DFT results

BeZnSi2As4 (Pc) by HSE06 => calculated lowest direct bandgap 1.87 eV, calculated E_g^SOC 1.55 eV
Sc2DyK3O6 (No. 12) by HSE06 (remark: 4f levels left out) => calculated lowest direct bandgap 5.55 eV, calculated E_g^SOC 5.36 eV